Computed values

gaseous GaH2(hmds), name: (bis(trimethylsilyl)amido)dihydridogallium | ωB97M-V//ωB97X-D3(BJ) | Ga-centred 4p character of the orbital holding the additional electron in the structurally relaxed anion: 63 % | Ga-centred 4s character of the orbital holding the additional electron in the structurally relaxed anion: 15 % | H-centred 1s character of the orbital holding the additional electron in the structurally relaxed anion: 10 % | N-centred 2p character of the orbital holding the additional electron in the structurally relaxed anion: 5 % | RMS radius of the excess-electron orbital in the relaxed anion: 2.1 Å